compound	case	method	remark	energy threshold for recoil-induced ejection (E_thr) [eV]	recoil threshold energy normalised by the frozen-atom removal energy
initially bare TiN(100), then modified (added Cl: 2.8 per nm²)	recoil ejection of Cl from the surface, kick along the outward normal to the Cl atom, which has 1 Cl-Ti bond to the surface and is outermost, 0.71 nm² cell at 0 K	r²SCAN molecular dynamics	not checked against measurements; the fragment may still share charge with the slab where its flight was stopped	4.21	0.97